First-principles data

Crystal	System	Functional	Remark	Result
S solute atom in the [001]-tilt Σ5 (310) symmetric grain boundary of bcc W	one solute atom per 0.79 nm²	PBEsol	the same calculation in r2SCAN missed its lab check	solute binding energy at the most stable site relative to a substitutional site in bulk W, negative if bound -2.76 eV
F at the coincidence boundary between W (001) and TiN (001)	substituting for W 1.2 Å from the interface plane, one solute atom per 0.80 nm², matched at 8:9 surface cells, rotated by 45°, TiN strained by -0.2% and -0.2%	r2SCAN	not checked against measurements; an idealized interface, with no sites tried inside the TiN; the solute relaxes over 1 Å off that site	solute segregation energy, referenced to a substitutional site in bulk W (negative values favour segregation) -4.88 eV